Calculations on dimorphite (As$_4$S$_3$) with OFR2, Reuss's bound, as under hydrostatic pressure yield a bulk modulus of 10 GPa. Experimentally, it has a bulk modulus of 17 GPa (β, 298 K, isothermal).

With MS2, we obtain for cubic AlP a lattice constant a of 5.470 Å. In the lab, it shows a = 5.463 Å (zincblende, 300 K).

Calculations on Cs2ZnGe3Te8 (space group P212121) with HSE06 yield a formation energy of -0.50 eV per atom.

With PBE0, we obtain for LiCa$_3$OsO$_6$ (space group R-3c, No. 167) a formation energy of -2.36 eV per atom.